Computed values

| formula | space group | theory | result |
|---|---|---|---|
| HgInPS | R3m | TM | average volume per atom 25.6 Å^3/atom |
| AgNiP | P4/nmm | r²SCAN | D(E) averaged from about 0.2 eV below to about 0.2 eV above E<sub>F</sub> 0.684 states/eV per atom; Drude plasma energy ħω_p averaged over directions 5.482 eV; ab-plane unscreened plasma frequency 5.855 eV; ħω_p,c 4.647 eV; ρ × λ (directional average) 8.411 10⁻¹⁶ Ω m²; ab-plane ρ × λ 7.471 10⁻¹⁶ Ω m² |
| Hf2TiC2 | R-3m | GGA-PBEsol | formation enthalpy -0.78 eV atom⁻¹ |
| GaAl<sub>4</sub>As<sub>2</sub>N<sub>3</sub> | C2 | mTASK | effective mass of electrons 0.32 m_0 |